DFT results

Formula; Functional; Interatomic distance R(B-I) of the newly created bond in the first product [Å]; Mayer bond order of the first product's new boron–iodine bond; Hirshfeld partial charge on the B atom of the first product [e]; Newly formed Al–Br bond distance in product 2 [Å]; Mayer's bond order for the new aluminum-bromine bond in the second-listed product; q_Hirshfeld(Al) in product 2 [e]
vapor-phase conversion of BBr₃ and AlI₃ into BBr₂I and AlBrI₂ by exchange of ligands; ωB97X-D3(BJ); 2.10; 1.35; 0.06; 2.23; 1.26; 0.38